Simulation summary

* half-Heusler titanium cobalt antimonide(110), film 10.4 angstroms in thickness: PBE electron affinity (EA) 4.09 eV
* 4H-SnSe2 (space group P63mc), sheet, 2 layers: LDA electron affinity (EA) 5.68 eV [measured: SnSe2 (P-3m1): electron affinity 5.18 eV (n-type)]
* wurtzite BeO (space group P63mc), (10-10) surface, 11.7 Å film: PBE electron affinity (EA) 1.34 eV [measured: BeO (P63mc): electron affinity 1.5 eV]
* CdZnSeTe (space group R3m), (11-20) surface, 4.3 Å film: PBEsol electron affinity (EA) 3.47 eV
* InBP2(11-20) (space group R3m), film 7.3 angstroms in thickness: PBE electron affinity (EA) 4.40 eV
* CaCd2As2(11-20) (space group P-3m1), film 6.7 angstroms in thickness: PBE electron affinity (EA) 4.20 eV
* Ge3SSeTe (space group P3m1), (11-20) surface, 9.9 Å film: LDA electron affinity (EA) 4.35 eV
* GaAlN2, (11-20) film, about 8 Å thick, with Sc for the outermost Ga: LDA electron affinity (EA) 2.22 eV
* Sn4GeSeTe4(11-20) (space group R3m), film 8.7 angstroms in thickness: HSE06 electron affinity (EA) 3.86 eV
* InGaAlP3(010) (space group Cm), film 6.0 angstroms in thickness: PBE electron affinity (EA) 4.79 eV
* GaAlAs2(100) (space group Pmn2_1), film 8.0 angstroms in thickness: PBEsol electron affinity (EA) 4.21 eV
* Al5PAs3Sb (space group Imm2), (010) surface, 6.1 Å film: r2SCAN (remark: doubtful: the cell's symmetry or starting geometry may have kept it from a lower structure) electron affinity (EA) 5.05 eV
* Si2CGe (space group Pmn21), (100) surface, 6.8 Å film: r2SCAN electron affinity (EA) 4.57 eV
* MgTiO3 (magnesium metatitanate), (0001) slab, with a thickness of about 9 Å: HSE06 electron affinity (EA) 1.53 eV
* CrF2 (chromium difluoride) (space group P2_1/c), (001)-oriented surface, film 11.8 angstroms in thickness: HSE06 electron affinity (EA) 3.51 eV
* CdCl2 (cadmium(II) chloride) (space group R-3m), isolated sheet, thickness of 3 layers: rSCAN electron affinity (EA) 4.18 eV
* GaInO3(11-20) (space group R3c), film 10.5 angstroms in thickness: HSE06@PBE electron affinity (EA) 5.30 eV
* 6R-lead diiodide (space group R-3m), isolated sheet, thickness of 2 layers: LDA electron affinity (EA) 4.24 eV
* B3P2N (space group Cmcm), sheet, 1 layer: rev-vdW-DF2 electron affinity (EA) 3.63 eV
* GaAl2Sb3(11-20) (space group P3m1), film 8.8 angstroms in thickness: HSE06@PBE electron affinity (EA) 3.78 eV
* SnSiO4(010) (space group Cmmm), film 16.1 angstroms in thickness: revTPSS electron affinity (EA) 5.50 eV
* AlN (aluminum nitride), (110) slab, with a thickness of about 11 Å: rSCAN electron affinity (EA) 2.82 eV
* Sn3SiS8, neutral sulfur vacancy (V(S)) (site 2 of 3) in a sheet, 24 atoms/cell: HSE06@PBE (remark: doubtful) electron affinity (EA) 4.97 eV
* A-type yttrium(III) oxide(0001) (space group P-3m1), film 11.8 angstroms in thickness: PBE electron affinity (EA) 2.22 eV [measured: Y2O3 (Ia-3): electron affinity 1.84 eV]